First-principles data

At the r2SCAN+rVV10 with HSE06 band edges level, I-42m Cu2ZnSiTe4(110) on Fddd Ag2SeO4(011) shows a valence-band offset (Cu2ZnSiTe4 minus Ag2SeO4) of 1.45 eV and a conduction-band offset (Cu2ZnSiTe4 minus Ag2SeO4) of 0.30 eV.